Calculated properties

r2SCAN+rVV10 run on a-SiOₓ (x = 1.5, Si₄₄O₆₆ model), one NH3 molecule, at one cell's lowest site, centred 2.84 Å from the nearest atom of the undisturbed glass, closest contact H to O 2.22 Å, at rest (remark: the glass is a bond-switching model) finished: Bader charge q_mol of the molecule = 0.05 e, r_max (longest bond in the molecule) = 1.020 Å, maximum host-atom displacement = 0.13 Å, distortion energy of the glass matrix = 0.07 eV